DFT results

shorted FeCAP made of (001)-oriented Pca21 Hf0.5Zr0.5O2 and (111)-oriented, titanium-terminated TiN electrodes, 8 cation planes thick, ordered alloy, rock-salt TiN strained to fit the film, abrupt single-domain model, polarization counted from cubic fluorite, with Hf in place of all the outermost cations at its top interface, polarized away from the top interface | RPBE on r2SCAN+rVV10 geometries (remark: not checked against measurements; the film became distorted at an interface; the reference film became distorted at an interface) | shift of the top interface's electron barrier from the stoichiometric interface's -0.10 eV
SiC in F-43m, V on Si's site at the Si core of the 30° Shockley partial, Burgers vector 1/6⟨112⟩, line along ⟨110⟩, glide plane (111), core structure: glide set, with its core atoms paired along the line, one defect per 12.3 Å of line | DFT-r2SCAN | distance from V to its nearest atom (at the core, charge 0) 1.99 Å | Löwdin charge of V (at the core, charge 0) 1.14 e | Hirshfeld moment of V (at the core, charge 0) 0.94 μB | distance of its best site from the core's centre (charge 0) 2.5 Å | excess Voronoi volume of its best site in the clean core (charge 0) 5.8 %
the reaction WCl6(g) + 6 SiH(CH3)3(g) → W(s) + 6 SiCl(CH3)3(g) + 3 H2(g) | optB88-vdW//rev-vdW-DF2 (remark: this method missed its lab check, putting depositions too far uphill) | electronic reaction energy -4.65 eV | reaction free energy with each gas at 1 bar (200 °C) -5.81 eV | reaction free energy with each gas at 1 bar (300 °C) -6.03 eV | reaction free energy with each gas at 1 bar (400 °C) -6.26 eV
WOF4(ads) → WF4(ads) + O(ads) on WSi2(112) (tetragonal, Si termination, W precoverage 18.5 nm⁻²), slab cell with a surface area of 1.24 nm² | harmonic transition-state theory on r2SCAN+rVV10//rev-vdW-DF2 (remark: the same calculation in rev-vdW-DF2 missed its lab check on clean surfaces' barriers; the barrier may be too high, as the path starts above the reactants' lowest state; the surface itself rearranges; the layer is metastable; may be too fast, as any rise to the separated fragments isn't counted; further bonds break past the saddle) | log10 of the reaction probability per collision from the gas (300 °C) 0.0